DFT results

| formula | symmetry | case | functional | result |
|---|---|---|---|---|
| GeSi13 | R3m | - | r2SCAN | unit cell dimension a 3.858 angstrom; c 66.10 angstrom |
| La5Pb3S | P63/mcm | neutral S interstitial, 36-atom cell | vdW-DF3-opt2 | near-Fermi-level density of states (DOS, window half-width ≈ 0.4 eV) 0.689 states/eV per atom |
| HfSSe3Sn | - | 2D form | HSE06 | CBM depth below vacuum 5.28 eV |
| monoclinic CsSe8Ti5 | #12 | Br at the Se position (BrSe) (site 3 of 4), 1 out of 16 | LDA | near-Fermi-level density of states (DOS, window half-width ≈ 0.4 eV) 0.746 states/eV per atom |
| hexagonal Mo3NiRu2 | #187 | (11-20) surface, 6.8 Å thick | r2SCAN+rVV10 | near-Fermi-level density of states (DOS, window half-width ≈ 0.2 eV) 1.006 states/eV per atom |
| Sc4RuPd3 | P4/mmm | - | r2SCAN | heat of formation -0.90 eV/atom |
| tetragonal BiCaCu | #129 | - | SevenNet-l3i5 (machine-learned potential) | average volume per atom 25.4 Å3/atom |
| monoclinic AlMo4W | #12 | - | r2SCAN | Mo–neighbour distance averaged over the 8 closest atoms 2.709 angstrom; W–neighbour distance averaged over the 8 closest atoms 2.732 angstrom |